First-principles data

Q: What does DFT (r2SCAN) give for a neutral vacancy on the Se sublattice (next to 3 In and 1 Sn) in SnGeIn₄Se₈ (R3m) (supercell of 28 atoms)?
A: The mean outward shift of the defect site's first shell of neighbours is -0.129 Å and the largest shift of a host atom is 1.186 Å.

Task: estimate the MEAM (force field) result for the Ti-Pd compound Ti₃Pd₄ (I4/mmm) (remark: doubtful: the cell is unstable against strain in DFT).
Answer: shear modulus (Hill average) 51.71 GPa, Young's modulus (Hill average) 139.9 GPa, elastic constant C11 177.8 GPa, elastic constant C12 146.8 GPa, elastic constant C13 136.1 GPa and elastic constant C33 235.0 GPa

Task: estimate the hybrid DFT (HSE06) result for a substitutional Pd impurity at the Ir site (site 3 of 4) in V₂IrCoGe₂ (vanadium iridium cobalt germanide) (Pm) (1 in every 8 substituted) (remark: doubtful: it includes the strain energy of another functional's geometry).
Answer: substitution energy 1.71 eV

Task: estimate the DFT (PBEsol) result for a film, in (112̄0) orientation, of Ca-La-Pd-Ga compound CaLaPd₄Ga₂ (roughly 9 Å in thickness, outermost Ca sites occupied by Ba).
Answer: work function 3.17 eV

Q: What does DFT (PBEsol) give for the (010) surface of InAl4PAs4 (Cm) (8.1 Å film)?
A: The calculated smallest direct gap is 1.354 eV.

Task: estimate the HSEsol result for the (11-20) surface of MgCu2Se2 (R-3m) (3.9 Å film).
Answer: calculated smallest direct gap 2.348 eV

Task: estimate the hybrid DFT (HSE06) result for V5W4 (I4/mmm).
Answer: density of states within about 0.4 eV of the Fermi level 0.845 states/eV per atom

Task: estimate the PET-OMat-S (machine-learned potential) result for NiAu2Sb6 (P-31m).
Answer: bulk modulus 73 GPa

Q: What does DFT (r2SCAN) give for a neutral K vacancy in KAuSe2 (P4/mbm) (32-atom cell)?
A: The calculated widest gap near the Fermi level is 1.039 eV and the calculated gap between filled and empty levels is 0.000 eV.

Task: estimate the DFT (PBEsol) result for the (010) facet of SbGaS₂Te (Cc) (t_film = 9.3 Å).
Answer: ionization energy 5.45 eV

Task: estimate the SG4 result for Cd2Hg2ZnSe5 (I-4m2).
Answer: elastic constant C33 66.34 GPa, elastic constant C44 22.93 GPa and Poisson's ratio (Hill average) 0.366

Task: estimate the DFT-LDA result for the Zr-Mn-In-Bi compound Zr₆MnInBi (P6̄).
Answer: calculated band gap 0.00 eV